{"compound": "SnNaF₂Br", "space_group": "P2₁/m", "method": "MS2", "theoretical VBM–CBM gap [eV]": 3.41}